According to WC, Cs5KBi2 (space group P-6m2) has a mean density of states in a window of roughly ±0.2 eV centred on EF of 0.405 states/eV per atom. According to r²SCAN, URuGa (space group P6̄2m) (uniaxially strained by +1.5% along [0001]) has a mean density of states in a window of roughly ±0.2 eV centred on EF of 1.076 states/eV per atom, a degree of spin polarisation around EF of 33.67 % and a maximum local spin moment of 1.992 μB. According to r2SCAN+D3(BJ), HfNbPtS₆ (space group P3m1) (uniaxially strained by -1% along [112̄0]) has a mean density of states in a window of roughly ±0.2 eV centred on EF of 0.257 states/eV per atom, an E_strained − E_unstrained of 1.012 meV/atom and a uniaxial stress (+ tensile, − compressive) of -1.550 GPa. According to TPSS, Ti₃S₅Se (space group R3) has a mean density of states in a window of roughly ±0.2 eV centred on EF of 0.144 states/eV per atom. At the HSE06 level, IrPtAg2Al4 (space group P4mm) (+3% uniaxial strain along [100]) shows a mean density of states in a window of roughly ±0.2 eV centred on EF of 0.236 states/eV per atom, an E_strained − E_unstrained of 5.549 meV/atom and a uniaxial stress (+ tensile, − compressive) of 3.138 GPa. At the PBEsol level, Ti₅Ga₂N₃ (space group R3̄m) (at 4 gigapascals) shows a mean density of states in a window of roughly ±0.2 eV centred on EF of 0.501 states/eV per atom. At the PBEsol level, Ti₂RuRhCo₂Al₂ (space group P4̄m2) shows a mean density of states in a window of roughly ±0.2 eV centred on EF of 0.498 states/eV per atom, a degree of spin polarisation around EF of 6.47 % and a maximum local spin moment of 0.281 μB. According to SCAN, In4N2AsSb (space group P-4m2) has a mean density of states in a window of roughly ±0.2 eV centred on EF of 0.237 states/eV per atom. At the LDA (VWN) level, Mn₂CoIn (space group F4̄3m) (remark: doubtful) shows a mean density of states in a window of roughly ±0.2 eV centred on EF of 0.525 states/eV per atom, an average electron speed at the Fermi level of 1.714 10⁵ m/s, a degree of spin polarisation around EF of 28.25 % and a maximum local spin moment of 2.923 μB. At the r²SCAN level, NbV₃ (space group P4/nmm) shows a mean density of states in a window of roughly ±0.2 eV centred on EF of 1.470 states/eV per atom. At the PBEsol level, La3IrNi2Pb3 (space group P-62m) (-2.25% biaxial strain in the (0001) plane, other dimensions held) shows a mean density of states in a window of roughly ±0.2 eV centred on EF of 0.475 states/eV per atom, an E_strained − E_unstrained of 15.22 meV/atom and an average of the two in-plane principal stresses (tension taken as positive) of -4.954 GPa. At the rev-vdW-DF2 level, 1T-niobium ditelluride shows a mean density of states in a window of roughly ±0.2 eV centred on EF of 0.690 states/eV per atom and an average electron speed at the Fermi level of 4.292 10⁵ m/s. At the MVS level, Ta₃Nb₄ (space group I4/mmm) shows a mean density of states in a window of roughly ±0.2 eV centred on EF of 1.327 states/eV per atom. At the r²SCAN level, La₃BiSe₂ (space group P3̄m1) ((0001) plane strained biaxially by +0.5%) shows a mean density of states in a window of roughly ±0.2 eV centred on EF of 0.487 states/eV per atom, an E_strained − E_unstrained of 0.444 meV/atom and an average of the two in-plane principal stresses (tension taken as positive) of 0.454 GPa. At the AM05 level, Hf₂Zr₂CN₃ (space group P3m1) (at 4.5 gigapascals) shows a mean density of states in a window of roughly ±0.2 eV centred on EF of 0.258 states/eV per atom. According to optB88-vdW, NbW (space group Amm2) (uniaxially strained by -0.8% along [001]) has a mean density of states in a window of roughly ±0.2 eV centred on EF of 0.613 states/eV per atom. At the MS2 level, AuPd₃ (space group Cmmm) (at 1.5 gigapascals) shows a mean density of states in a window of roughly ±0.2 eV centred on EF of 1.434 states/eV per atom and an average electron speed at the Fermi level of 2.796 10⁵ m/s. According to rSCAN, Nb₂Ti₃V₄ (space group P3̄m1) has a mean density of states in a window of roughly ±0.2 eV centred on EF of 1.239 states/eV per atom. According to PBEsol, RuNi₃Cu₄ (space group Cmm2) has a mean density of states in a window of roughly ±0.2 eV centred on EF of 1.214 states/eV per atom, a degree of spin polarisation around EF of -28.28 %, a Hill shear modulus of 77.74 GPa, a VRH-averaged elastic modulus E of 207.4 GPa, a maximum local spin moment of 0.324 μB and a Voigt-Reuss-Hill Poisson ratio ν_VRH of 0.334. At the LDA level, CoPt₇ (space group Fm3̄m) ((001) plane strained biaxially by +1%) (remark: doubtful) shows a mean density of states in a window of roughly ±0.2 eV centred on EF of 1.457 states/eV per atom. At the r²SCAN level, CaLa₂RhO₆ (space group R3̄) (remark: doubtful: the average over energy may be far from the value at the Fermi level itself, and can even change the other way) shows a mean density of states in a window of roughly ±0.2 eV centred on EF of 0.493 states/eV per atom. At the HSE06 level, Zn4Cu3 (space group I4/mmm) (remark: doubtful: it relaxed to a cell whose proportions differ from the given one's by over 8%) shows a mean density of states in a window of roughly ±0.2 eV centred on EF of 0.191 states/eV per atom. At the LDA level, BaVNiP2 (space group I-4m2) shows a mean density of states in a window of roughly ±0.2 eV centred on EF of 0.572 states/eV per atom, a degree of spin polarisation around EF of 32.27 %, a maximum local spin moment of 0.696 μB, a magnetocrystalline anisotropy energy (positive for an easy axis) of 0.003 meV/atom, a magnetocrystalline anisotropy energy density (positive for an easy axis) of 0.029 MJ/m³ and an orbital moment m_orb of the most strongly magnetic element of -0.007 μB. At the rVV10 level, CrPd2Ag (space group P4/mmm) (at 4 GPa) shows a mean density of states in a window of roughly ±0.2 eV centred on EF of 0.782 states/eV per atom, an average electron speed at the Fermi level of 3.291 10⁵ m/s, a degree of spin polarisation around EF of 69.59 %, a maximum local spin moment of 3.321 μB, a magnetocrystalline anisotropy energy (positive for an easy axis) of 0.018 meV/atom and a magnetocrystalline anisotropy energy density (positive for an easy axis) of 0.182 MJ/m³. According to PBEsol, UFe₄Si₄ (space group I4/m) (remark: not the ground state) has a mean density of states in a window of roughly ±0.2 eV centred on EF of 1.169 states/eV per atom, a degree of spin polarisation around EF of 43.86 % and a maximum local spin moment of 1.517 μB. According to r2SCAN+rVV10, IrCuAl₂ (space group Cmme) has a mean density of states in a window of roughly ±0.2 eV centred on EF of 0.071 states/eV per atom. At the rev-vdW-DF2 level, RePtS₂Se₂ (space group Pm) shows a mean density of states in a window of roughly ±0.2 eV centred on EF of 0.568 states/eV per atom. According to LAK, ZrPd₈ (space group I4/mmm) has a mean density of states in a window of roughly ±0.2 eV centred on EF of 0.803 states/eV per atom. According to r²SCAN, Zr4Ir2Co (space group R-3m) (-1% biaxial strain in the (0001) plane) has a mean density of states in a window of roughly ±0.2 eV centred on EF of 0.521 states/eV per atom, a degree of spin polarisation around EF of 28.93 % and a maximum local spin moment of 1.487 μB. According to LDA, Zr₄RuAlC₂ (space group P6̄m2) (at 4 gigapascals) has a mean density of states in a window of roughly ±0.2 eV centred on EF of 0.613 states/eV per atom. According to PBEsol, Ca₂RhZnO₆ (space group C2/m) (at 2.5 gigapascals) has a mean density of states in a window of roughly ±0.2 eV centred on EF of 0.431 states/eV per atom, a degree of spin polarisation around EF of -11.03 % and a maximum local spin moment of 1.187 μB. At the r2SCAN+rVV10 level, Nb₂W₂CN₂ (space group Imm2) (lattice parameters set to Nb₂Cr₂CN₂ values) shows a mean density of states in a window of roughly ±0.2 eV centred on EF of 0.317 states/eV per atom.